Calculated properties

r2SCAN predicts that a (11-20) surface slab of Ba6Pd2Zn (approximately 8 Å thick, indexed in the unit cell of the ordered structure) has a density of states N(E) averaged over approximately EF ± 0.2 eV of 0.897 states/eV per atom.
optB88-vdW gives Si7C5Ge2 [Imm2] a density of states N(E) averaged over approximately EF ± 0.4 eV of 0.126 states/eV per atom.